When MoOI3Cl (space group Cm) is calculated with DFT (LDA) (remark: doubtful: the cell and its end members may not have kept one structure), the alloy formation enthalpy from the I4 parent compounds MoOCl₄ and MoOI₄ is 5.558 meV/atom.